Calculated properties

| Formula | Space group | Functional | avg. distance from Sb to its 6 NNs [Å] | avg. distance from Bi to its 6 NNs [Å] |
|---|---|---|---|---|
| Bi3SbSe2Te4 | Pm | r2SCAN+D3(BJ) | 3.021 | 3.060 |